{"compound": "IrTa2Hf2", "space_group": "No. 139", "method": "r²SCAN", "interband ε2 (0.5 eV)": 76, "interband ε2 (0.75 eV)": 69, "interband ε2 (1 eV)": 51, "interband ε2 (1.25 eV)": 32, "interband ε2 (1.5 eV)": 20, "interband ε2 (2 eV)": 20}
{"compound": "Sn4SbTe2Se", "space_group": "No. 10", "method": "r²SCAN+rVV10", "interband ε2 (0.5 eV)": 25, "interband ε2 (0.75 eV)": 12, "interband ε2 (1 eV)": 21, "interband ε2 (1.25 eV)": 56, "interband ε2 (1.5 eV)": 66, "interband ε2 (2 eV)": 40}